Simulation summary

La₃Ag₂Al₉ (Immm, No. 71) was studied in DFT-r2SCAN, where its elastic constant (C44) equals 52.4 GPa, its elastic constant (C55) equals 60.0 GPa and its elastic constant (C66) equals 55.0 GPa. Within DFT-r2SCAN, Sc₄CoNi₂ (R3̄m, No. 166) is found to have an elastic constant (C11) of 145 GPa, an elastic constant (C12) of 58.7 GPa, an elastic constant (C13) of 66.9 GPa, an elastic constant (C33) of 122 GPa, an elastic constant (C44) of 59.9 GPa and an elastic constant (C14) of 20.7 GPa. Within DFT-r2SCAN, La2ScAlO6 (P21/c) is found to have an elastic constant (C11) of 337 GPa, an elastic constant (C12) of 120 GPa, an elastic constant (C13) of 132 GPa, an elastic constant (C22) of 283 GPa, an elastic constant (C23) of 99.7 GPa and an elastic constant (C33) of 293 GPa. Within DFT-r2SCAN, NiIr₃Ge₄ (Pm, No. 6) is found to have an elastic constant (C11) of 357 GPa, an elastic constant (C12) of 147 GPa, an elastic constant (C13) of 131 GPa, an elastic constant (C22) of 208 GPa, an elastic constant (C23) of 137 GPa and an elastic constant (C33) of 252 GPa. Within DFT-r2SCAN, Sc6RhAu5 (Cmmm) is found to have an elastic constant (C11) of 178 GPa, an elastic constant (C12) of 89.6 GPa, an elastic constant (C13) of 101 GPa, an elastic constant (C22) of 168 GPa, an elastic constant (C23) of 90.0 GPa and an elastic constant (C33) of 163 GPa. CuCr₃O₈ (C2/m, No. 12) was studied in r2SCAN+U, where its elastic constant (C46) equals 24.5 GPa. Within DFT-r2SCAN, CaWB₃ (P2₁/m, No. 11) is found to have an elastic constant (C46) of 13.0 GPa. KEuSiS₄ (P2₁, No. 4) was studied in DFT-r2SCAN, where its elastic constant (C46) equals -0.4 GPa. Sr₂Rh₆As₅ (I4/mmm, No. 139) was studied in DFT-r2SCAN, where its elastic constant (C11) equals 191 GPa, its elastic constant (C12) equals 89.0 GPa, its elastic constant (C13) equals 66.3 GPa, its elastic constant (C33) equals 96.7 GPa, its elastic constant (C44) equals 23.8 GPa and its elastic constant (C66) equals 87.1 GPa. Within DFT-r2SCAN, Pd3Pt3Zn2 (Pmmm) is found to have an elastic constant (C11) of 241 GPa, an elastic constant (C12) of 176 GPa, an elastic constant (C13) of 191 GPa, an elastic constant (C22) of 234 GPa, an elastic constant (C23) of 182 GPa and an elastic constant (C33) of 245 GPa. Within DFT-r2SCAN, Sr₂Pd₂Zn (Immm, No. 71) is found to have an elastic constant (C11) of 103 GPa, an elastic constant (C12) of 49.2 GPa, an elastic constant (C13) of 34.6 GPa, an elastic constant (C22) of 86.5 GPa, an elastic constant (C23) of 28.9 GPa and an elastic constant (C33) of 84.3 GPa. Zr₃ZnS (Cmcm, No. 63) was studied in DFT-r2SCAN, where its elastic constant (C11) equals 159 GPa, its elastic constant (C12) equals 119 GPa, its elastic constant (C13) equals 80.5 GPa, its elastic constant (C22) equals 128 GPa, its elastic constant (C23) equals 103 GPa and its elastic constant (C33) equals 208 GPa. BaMg₂V₂O₈ (R3̄, No. 148) was studied in DFT-r2SCAN, where its elastic constant (C11) equals 183 GPa, its elastic constant (C12) equals 68.3 GPa, its elastic constant (C13) equals 43.1 GPa, its elastic constant (C33) equals 71.6 GPa, its elastic constant (C44) equals 49.7 GPa and its elastic constant (C14) equals -8.5 GPa. Within DFT-r2SCAN, Y4NSe2S (P2/m) is found to have an elastic constant (C44) of 77.6 GPa, an elastic constant (C55) of 70.0 GPa, an elastic constant (C66) of 68.0 GPa, an elastic constant (C15) of -20.4 GPa, an elastic constant (C25) of 22.8 GPa and an elastic constant (C35) of -0.7 GPa. β-TaON (P2₁/c, No. 14) was studied in DFT-r2SCAN, where its elastic constant (C11) equals 474 GPa, its elastic constant (C12) equals 195 GPa, its elastic constant (C13) equals 162 GPa, its elastic constant (C22) equals 570 GPa, its elastic constant (C23) equals 192 GPa and its elastic constant (C33) equals 504 GPa. Within DFT-r2SCAN, Sc₃Se₃S (I4₁32, No. 214) is found to have an elastic constant (C11) of 137 GPa, an elastic constant (C12) of 26.3 GPa and an elastic constant (C44) of 37.8 GPa.